Simulation summary

Ca1 Cu1 Ge2 Pt1 (I-4m2) by DFT-r2SCAN -> interband ε2 (0.5 eV) 54, interband ε2 (0.75 eV) 26, interband ε2 (1 eV) 20, interband ε2 (1.25 eV) 13, interband ε2 (1.5 eV) 9.1, interband ε2 (2 eV) 9.0
Co1 La3 Mg1 (Pm-3m) by DFT-r2SCAN -> interband ε2 (0.5 eV) 82, interband ε2 (0.75 eV) 34, interband ε2 (1 eV) 26, interband ε2 (1.25 eV) 24, interband ε2 (1.5 eV) 17, interband ε2 (2 eV) 15
Cu3 Pd1 Sb4 Sr2 (P-4m2) by DFT-r2SCAN -> interband ε2 (3 eV) 13, interband ε2 (5 eV) 7.4
Cu5 P1 Pt6 (C2/m) by DFT-r2SCAN -> interband ε2 (3 eV) 13, interband ε2 (5 eV) 6.7
B6 Cr2 V3 (Cmmm) by DFT-r2SCAN -> interband ε2 (3 eV) 16, interband ε2 (5 eV) 10
Al6 Sc1 Ti1 (P-6m2) by DFT-r2SCAN -> interband ε2 (0.5 eV) 61, interband ε2 (0.75 eV) 63, interband ε2 (1 eV) 35, interband ε2 (1.25 eV) 21, interband ε2 (1.5 eV) 27, interband ε2 (2 eV) 29
Bi2 La1 Pd1 (P4/nmm) by r²SCAN+rVV10 -> interband ε2 (3 eV) 11, interband ε2 (5 eV) 7.6
Cu3 Pd4 Zr2 (C2/m) by DFT-r2SCAN -> interband ε2 (0.5 eV) 57, interband ε2 (0.75 eV) 32, interband ε2 (1 eV) 21, interband ε2 (1.25 eV) 22, interband ε2 (1.5 eV) 23, interband ε2 (2 eV) 20
Sr2NiPdAl4 (Amm2) by DFT-r2SCAN -> interband ε2 (0.5 eV) 70, interband ε2 (0.75 eV) 54, interband ε2 (1 eV) 28, interband ε2 (1.25 eV) 18, interband ε2 (1.5 eV) 13, interband ε2 (2 eV) 8.7
NaCl-type PuAs by r²SCAN+rVV10 -> interband ε2 (3 eV) 7.0, interband ε2 (5 eV) 7.9
In1 Pd8 Sn2 (C2/m) by DFT-r2SCAN -> interband ε2 (3 eV) 9.8, interband ε2 (5 eV) 6.1
Pt1 Sn4 (Ccce) by DFT-r2SCAN -> interband ε2 (3 eV) 19, interband ε2 (5 eV) 6.1